Formula & Symmetry & Theory & Electron mass (in the ab plane) [m_e] & Electron mass (along c) [m_e] \\
\hline
Ba$_{2}$Sr$_{3}$CaMg$_{2}$Si$_{4}$O$_{16}$ & P3m1 & r2SCAN meta-GGA & 0.41 & 0.54 \\
RbPdIO$_{6}$ & P312 & r2SCAN meta-GGA & 2.4 & 41 \\